Calculated properties

| Crystal | System | Method | Remark | Result |
|---|---|---|---|---|
| surface reaction Co(CH3NC(CH2)NCH3)(ads) → Co(ads) + CH3NC(CH2)NCH3(ads) on CoSi2(111) (Si termination) | - | RPBE//rev-vdW-DF2 | this method puts whole depositions too far uphill | surface reaction energy ΔE, each adsorbate in its own cell -0.40 eV |
| MoO2Br2* dissociation to MoO2Br* + Br* at the (321) surface of molybdenum | - | r2SCAN+rVV10//rev-vdW-DF2 | this method puts whole depositions too far uphill | surface reaction energy ΔE, each adsorbate in its own cell -0.59 eV |
| dissociation of adsorbed SiH4 into adsorbed SiH3 and an adsorbed H atom on Si-terminated PtSi(011) (axes b < a < c) | - | RPBE//rev-vdW-DF2 | not checked against measurements | surface reaction energy ΔE, each adsorbate in its own cell -1.31 eV |
| the reaction CoH* + H* → Co* + H2* on Co(0001) | - | optB88-vdW//rev-vdW-DF2 | this method puts whole depositions too far uphill | surface reaction energy ΔE, each adsorbate in its own cell 0.48 eV |
| hydrogenated a-SiC containing 42 atom % H (Si40C44H60 supercell) | reaction Si-CH3 + HCl → Si-Cl + CH4 of one molecule with one Si-CH3 bond, mean from a sample of 3 typical bonds | rev-vdW-DF2 on r2SCAN+rVV10 geometries | the same calculation in r2SCAN+rVV10 missed its lab check on reaction energies; the glass is a bond-switching model | reaction energy E_rxn (w.r.t. the isolated molecule and bare glass, by-product outgassed, negative if downhill) -1.25 eV |
| *CH3CH → *CH3C + *H on NbSi2(10-12) (Si-terminated) | - | optB88-vdW//rev-vdW-DF2 | not checked against measurements | surface reaction energy ΔE, each adsorbate in its own cell -0.20 eV |
| splitting of chemisorbed SiI3OH into adsorbed SiI2OH and an iodine adatom on Si-terminated WSi2(112) with the tetragonal structure | - | RPBE//rev-vdW-DF2 | not checked against measurements | surface reaction energy ΔE, each adsorbate in its own cell -1.37 eV |
| decomposition of chemisorbed or physisorbed NH2 to surface-bound NH and H on Al/Ir-terminated IrAl(110) | - | RPBE//rev-vdW-DF2 | not checked against measurements | surface reaction energy ΔE, each adsorbate in its own cell -0.09 eV |
| CH2CCH* → CH2* + CHC* over the Si-terminated (011) facet of RhSi (MnP-type structure, b < a < c) | - | RPBE//rev-vdW-DF2 | not checked against measurements | surface reaction energy ΔE, each adsorbate in its own cell 0.65 eV |
| reaction Ru(EtCp)2* → Ru(EtCp)* + (EtCp)* on Ru(10-11) | - | rev-vdW-DF2 | this method puts whole depositions too far uphill | surface reaction energy ΔE, each adsorbate in its own cell -3.01 eV |
| hydrogenated amorphous silicon carbonitride (SiCN:H) with 21% H (modelled as Si46N32C26H28) | reaction Si-H + HF → Si-F + H2 of one molecule with one Si-H bond, lowest found in a search over such bonds | PBE0-D3(BJ) on r2SCAN+rVV10 geometries | the same calculation in r2SCAN+rVV10 missed its lab check on reaction energies; the glass is a bond-switching model; this glass's gap and easiest reactions may be those of defects | reaction energy E_rxn (w.r.t. the isolated molecule and bare glass, by-product outgassed, negative if downhill) -1.45 eV |
| CH3CH2CH2CH3* → CH3CH2CH2CH2* + H* on the Al-terminated θ-CuAl2(001) surface | - | RPBE//rev-vdW-DF2 | not checked against measurements | surface reaction energy ΔE, each adsorbate in its own cell 0.47 eV |
| α-cristobalite SiO2(101) surface with 4.9 single silanols/nm² | etch step (*O)2HfF2 + HF(g) → (*O)HfF3 + *OH (HF breaking the Hf-O back bond; once the site has reacted with 1 HF; Hf in place of the reacting Si atom; the site also has a dative bond to *OH), periodic slab with a lateral area of 1.63 nm² | rev-vdW-DF2//r2SCAN+rVV10 | not checked against measurements; other bonds change too | ΔE_rxn (separated reactants → product, best site found) -0.61 eV |
| Si(100)-(2×1):H with one H per dimer atom | reaction Ru(tmm)(CO)3 → Ru(tmm)(CO)2* + CO (Ru(tmm)(CO)3 = tricarbonyl(trimethylenemethane)ruthenium), lateral cell area: 1.18 nm² | rev-vdW-DF2//r2SCAN+rVV10 | not checked against measurements | reaction energy before product desorption, relative to the separated reactants 0.43 eV; overall energy change of reaction from isolated reactants to isolated products 0.60 eV; energy required to desorb the gaseous product 0.18 eV |
| Ti(NH2)Br4(a) → TiBr4(a) + NH2(a), TiN(100), N/Ti termination | - | r2SCAN+rVV10//rev-vdW-DF2 | this method puts whole depositions too far uphill | surface reaction energy ΔE, each adsorbate in its own cell -0.05 eV |
| reaction SiI* → I* + Si* on Si/Ti-terminated C54-TiSi2(131) (axes a < b < c) | - | optB88-vdW//rev-vdW-DF2 | not checked against measurements; the surface itself rearranges | surface reaction energy ΔE, each adsorbate in its own cell -1.17 eV |
| the reaction CH3C(N)NC(CH2)CH2O* + O* → CH3C(N)NC(CH2)CHO* + OH* on Cu(111) | - | RPBE//rev-vdW-DF2 | not checked against measurements | surface reaction energy ΔE, each adsorbate in its own cell -0.07 eV |
| Al(N(CH3)2)(acac)* dissociation into Al(acac)* and N(CH3)2* on Al/Ni-terminated NiAl(110) | acac: acetylacetonate | RPBE//rev-vdW-DF2 | this method puts whole depositions too far uphill | surface reaction energy ΔE, each adsorbate in its own cell 0.88 eV |
| clean Si(001)-2×1, strained by −1.5% in its plane | reaction P (adatom) + Si (top layer) → P (top layer) + Si (adatom) (an adatom's exchange into the top layer), 2.29 nm² cell | r2SCAN+rVV10 | not checked against measurements | ΔE_rxn 0.03 eV |
| the reaction SiH4* → SiH3* + H* on Si-terminated tetragonal MoSi2(112) precovered with 16.9 Si per nm² | 1.24 nm² cell | optB88-vdW//rev-vdW-DF2 | not checked against measurements; the surface itself rearranges; the layer rearranges into a lower form than its reference; the layer has a lower arrangement that the search missed | surface reaction energy ΔE, each adsorbate in its own cell -1.31 eV |
| amorphous HfO2 with 6.7 OH/nm² | reaction C3H7Cl2Si* + H2O → C3H8Cl2OSi + H* at a full inhibitor layer of trichloro(propyl)silane (bound by Si(nPr)Cl3 + H* → SiC3H7Cl2* + HCl; 2.5 per nm²), lateral cell area: 1.19 nm² | ωB97M-V//r2SCAN+rVV10 | r2SCAN+rVV10 missed its lab check on layers' densities and losses; one patch of a glass that a learned potential made; other bonds change too | reaction energy before product desorption, relative to the separated reactants 0.60 eV; overall energy change of reaction from isolated reactants to isolated products 1.08 eV; energy required to desorb the gaseous product 0.49 eV |
| amorphous Si3N4 surface with 4.3 NH2 nm⁻² and 4.3 NH nm⁻² | reaction N-[C3H7Cl2Si]* + HfCl4 → N-HfCl3* + [C3H7Cl2Si]Cl at a full inhibitor layer of trichloro(propyl)silane (bound by Si(nPr)Cl3 + H* → SiC3H7Cl2* + HCl; 2.6 per nm²), less one molecule per cell,, lateral cell area: 1.16 nm² | optB88-vdW//r2SCAN+rVV10 | not checked against measurements; its edge-sharing tetrahedra may be unusually reactive; one patch of a glass that a learned potential made; the slab has a lower form | reaction energy before product desorption, relative to the separated reactants -0.26 eV; overall energy change of reaction from isolated reactants to isolated products 0.65 eV |
| the reaction CH2C* + O* → CHC* + OH* on Ir(211) | - | rev-vdW-DF2 | not checked against measurements | surface reaction energy ΔE, each adsorbate in its own cell -0.33 eV |
| cyclo[CCCHCHCHCH]* to CCHCHCHCHC* over Si-terminated Mo3Si(110) | - | r2SCAN+rVV10//rev-vdW-DF2 | not checked against measurements | surface reaction energy ΔE, each adsorbate in its own cell 0.36 eV |